AM05 predicts that Pt5InSi in P4/mmm has an energy of formation of -0.56 eV per atom.
r²SCAN gives CdAl2Se4 in I-42m an energy of formation of -0.95 eV per atom.
r²SCAN predicts that HfNbCSn in P6_3mc has an energy of formation of -0.68 eV per atom.
r²SCAN+rVV10 gives Cd6ZnTe7 in R3m an energy of formation of -0.50 eV per atom.